Computed values

KCoFeP2O8 (P2_1/c); r2SCAN+U; valence band edge splitting ΔEv between spin channels 0.31 eV; opposite-spin conduction band edge above the CBM 1.38 eV
MoNbCrO6 (C2/c); r2SCAN+U; valence band edge splitting ΔEv between spin channels 1.70 eV; opposite-spin conduction band edge above the CBM 0.70 eV
CrF3·9H2O (R3); r2SCAN+U+rVV10; valence band edge splitting ΔEv between spin channels 1.32 eV; opposite-spin conduction band edge above the CBM 0.54 eV
TaCs2I2Br4 (I4/mmm); r2SCAN+rVV10; valence band edge splitting ΔEv between spin channels 1.83 eV; opposite-spin conduction band edge above the CBM 0.40 eV
Fe4Li21O16 (C2); r2SCAN+U; valence band edge splitting ΔEv between spin channels 1.11 eV; opposite-spin conduction band edge above the CBM 1.27 eV
Mn3Fe2Ge3O12 (Ia-3d); r2SCAN+U; valence band edge splitting ΔEv between spin channels 0.26 eV; opposite-spin conduction band edge above the CBM 0.85 eV
Eu3K9Si12O32F2 (P-1); DFT (r2SCAN); valence band edge splitting ΔEv between spin channels 0.01 eV; opposite-spin conduction band edge above the CBM 0.00 eV
C14H8CuN8 (Cc); r2SCAN+rVV10; valence band edge splitting ΔEv between spin channels 0.24 eV; opposite-spin conduction band edge above the CBM 0.95 eV
V4MgCu3O14 (P1); r2SCAN+U; valence band edge splitting ΔEv between spin channels 0.09 eV; opposite-spin conduction band edge above the CBM 0.07 eV
LiInPaCl6 (P-31c); r2SCAN+rVV10; valence band edge splitting ΔEv between spin channels 1.31 eV; opposite-spin conduction band edge above the CBM 0.34 eV
TiMg2Y3S8 (R-3m); DFT (r2SCAN); valence band edge splitting ΔEv between spin channels 1.31 eV; opposite-spin conduction band edge above the CBM 0.40 eV
PuCaKF6 (P-31c); r2SCAN+U; valence band edge splitting ΔEv between spin channels 4.35 eV; opposite-spin conduction band edge above the CBM 0.79 eV
MnCa3Br2Cl6 (C2/m); r2SCAN+U+rVV10; valence band edge splitting ΔEv between spin channels 0.47 eV; opposite-spin conduction band edge above the CBM 0.01 eV
LiMnPu2O8 (Cmmm); r2SCAN+U; valence band edge splitting ΔEv between spin channels 0.42 eV; opposite-spin conduction band edge above the CBM 1.38 eV
RuCdCsBr6 (C2); r2SCAN+rVV10; valence band edge splitting ΔEv between spin channels 0.33 eV; opposite-spin conduction band edge above the CBM 1.15 eV
UAg2K2S4 (C2/m); DFT (r2SCAN); valence band edge splitting ΔEv between spin channels 0.80 eV; opposite-spin conduction band edge above the CBM 0.76 eV
CaGe2VO7 (C2); r2SCAN+U; valence band edge splitting ΔEv between spin channels 1.15 eV; opposite-spin conduction band edge above the CBM 0.81 eV
CrLi5F8 (Cmmm); r2SCAN+U; valence band edge splitting ΔEv between spin channels 2.13 eV; opposite-spin conduction band edge above the CBM 0.67 eV
K3PaF7 (Cm); DFT (r2SCAN); valence band edge splitting ΔEv between spin channels 5.41 eV; opposite-spin conduction band edge above the CBM 0.12 eV
Ti3MgLa4O12 (P-1); r2SCAN+U; valence band edge splitting ΔEv between spin channels 3.09 eV; opposite-spin conduction band edge above the CBM 0.10 eV
C12H9Cl2CuN3S (Cc); r2SCAN+rVV10; valence band edge splitting ΔEv between spin channels 0.02 eV; opposite-spin conduction band edge above the CBM 0.96 eV
W2BaO6 (C2/m); r2SCAN+U; valence band edge splitting ΔEv between spin channels 2.16 eV; opposite-spin conduction band edge above the CBM 0.60 eV
GdTlFr2F6 (Fm-3m); DFT (r2SCAN); valence band edge splitting ΔEv between spin channels 0.14 eV; opposite-spin conduction band edge above the CBM 0.09 eV
Ce(NH3)6(BH4)3 (P21212); r2SCAN+rVV10; valence band edge splitting ΔEv between spin channels 3.21 eV; opposite-spin conduction band edge above the CBM 0.85 eV